When the Mo2WTaC4(11-20) surface [P3m1] (5.8 Å film) is calculated with r²SCAN, the theoretical band gap is 0.00 eV. We ran WC on HgCdGeSe4 [I-4] and found that its theoretical band gap is 0.45 eV.